Computed values

Formula	Space group	Functional	Result	experimental value
Cu2SiS3	Imm2	r2SCAN+rVV10	density 4.03 g/cm³; energy above competing phases 14 meV/atom; cohesive energy 4.26 eV/atom	Cu2SiS3 (hexagonal (wurtzite), P63mc): density 3.81 g/cm³ (experimental, not X-ray)
tetragonal GeS2	I-42d	r2SCAN+rVV10	density 3.25 g/cm³; energy above competing phases -118 meV/atom; cohesive energy 3.80 eV/atom	GeS2 (phase not stated): density 3.01 g/cm³, cohesive energy 3.63 eV per atom (heats of formation)
CsNb6S8	P-3	r2SCAN meta-GGA	density 5.55 g/cm³; energy above competing phases -58 meV/atom; cohesive energy 5.55 eV/atom; states at Fermi level 0.14 per eV per atom	-
Ni4Cu5	I4/mmm	DFT (PBEsol)	density 9.41 g/cm³; energy above competing phases 23 meV/atom; states at Fermi level 0.97 per eV per atom	-
SrAg2SiSe4	I-42m	r2SCAN+rVV10	density 5.47 g/cm³; energy above competing phases 6 meV/atom; cohesive energy 3.85 eV/atom	-
Fe8Al3	R-3m	r2SCAN+rVV10	density 6.61 g/cm³; energy above competing phases 59 meV/atom; cohesive energy 4.74 eV/atom; states at Fermi level 1.04 per eV per atom	-
pyrochlore Tb2Zr2O7	-	r2SCAN meta-GGA	density 7.00 g/cm³; energy above competing phases 41 meV/atom	-
ZnSc2S4	Fd-3m	r2SCAN meta-GGA	density 3.26 g/cm³; energy above competing phases 3 meV/atom; cohesive energy 4.88 eV/atom	-
BiIn3Te2	I4/mmm	r2SCAN+rVV10	density 7.51 g/cm³; energy above competing phases 30 meV/atom; cohesive energy 2.86 eV/atom; states at Fermi level 0.33 per eV per atom	-
Bi2Te3-type In2Te3	R-3m	rev-vdW-DF2	density 6.61 g/cm³; energy above competing phases 24 meV/atom; states at Fermi level 0.25 per eV per atom	In2Te3 (sphalerite, F-43m): density 5.8 g/cm³ (high-temperature form)
Cs2NaSbCl6 double perovskite	-	r2SCAN+rVV10	density 3.40 g/cm³; energy above competing phases -4 meV/atom; cohesive energy 3.20 eV/atom	-
Mg8Au6Al	Pm-3m	r2SCAN meta-GGA	density 8.44 g/cm³; energy above competing phases 69 meV/atom; cohesive energy 3.01 eV/atom; states at Fermi level 0.28 per eV per atom	-